Calculated properties

formula; space group; system; method; remark; result
beta-AuTi₃; -; Cu incorporated on the Ti sublattice (CuTi), 1 out of 24; vdW-DF; -; density of states within about 0.4 eV of the Fermi level 1.126 states/eV per atom
intermetallic SrPtGa; P6₃/mmc; Cd incorporated on the Ga sublattice (CdGa), 1 out of 8; LDA; -; density of states within about 0.4 eV of the Fermi level 0.541 states/eV per atom
Ca₂PtPd₃Si₄ (calcium platinum palladium silicide); C222; Al incorporated on the Si sublattice (AlSi) (site 3 of 3), 1 out of 12; HSE06; -; density of states within about 0.4 eV of the Fermi level 0.344 states/eV per atom
CMo₄N₇Zr₄; Pm; neutral Mo vacancy (VMo) (site 3 of 4), 32-atom supercell; r2SCAN; -; density of states within about 0.4 eV of the Fermi level 0.356 states/eV per atom
GeSi₉Sn₄; Cm; neutral interstitial O (Oᵢ), 42-atom supercell; PBEsol; doubtful: a reported test of magnetic order or of stability may not show what is said of it; density of states within about 0.4 eV of the Fermi level 0.139 states/eV per atom
ScZrP2; P4/mmm; Sb substituting for P (next to 2 Sc and 4 Zr), 1 in 16; HSE06; -; density of states within about 0.4 eV of the Fermi level 0.266 states/eV per atom
intermetallic Ru₆NiAl₇; R3̄; Ge incorporated on the Al sublattice (GeAl) (next to 1 Ni and 7 Ru), 1 out of 14; r²SCAN+SOC; -; density of states within about 0.4 eV of the Fermi level 0.592 states/eV per atom
L12 Ir₃Ti; Pm3̄m; Fe incorporated on the Ir sublattice (FeIr), 1 out of 24; HSEsol; -; "density of states within about 0.4 eV of the Fermi level 0.472 states/eV per atom; spin polarisation near the Fermi level 0.18 %; net spin moment of the cell 3.092 μB; largest spin moment on one atom 3.407 μB"
Ca3Mg2Ga4; C2/m; -; HSE06; -; density of states within about 0.4 eV of the Fermi level 0.371 states/eV per atom
La3ZnO6; Cmc21; neutral Zn-on-La antisite (site 1 of 2), 40-atom cell; r2SCAN; -; density of states within about 0.4 eV of the Fermi level 0.955 states/eV per atom
C₆Si₄TaTi; P3m1; neutral C vacancy (VC) (site 4 of 6), 48-atom supercell; MS0; -; density of states within about 0.4 eV of the Fermi level 0.208 states/eV per atom
Fe₆Al₂B (iron aluminum boride); P6̄2m; -; vdW-DF2; -; "density of states within about 0.4 eV of the Fermi level 0.816 states/eV per atom; spin polarisation near the Fermi level -23.04 %; largest spin moment on one atom 2.074 μB"
rock-salt CNb; -; Bi incorporated on the Nb sublattice (BiNb), 1 out of 16; rev-vdW-DF2; -; density of states within about 0.4 eV of the Fermi level 0.334 states/eV per atom
HfZr2TaSe8; P2/m; -; LDA; -; density of states within about 0.4 eV of the Fermi level 0.325 states/eV per atom
CNb₂Si; P6₃/mmc; vanadium incorporated on the Nb sublattice, 1 out of 16; r2SCAN; -; density of states within about 0.4 eV of the Fermi level 0.375 states/eV per atom
Nb₅Se₂ (niobium selenide); I4/mmm; -; rVV10; -; density of states within about 0.4 eV of the Fermi level 0.771 states/eV per atom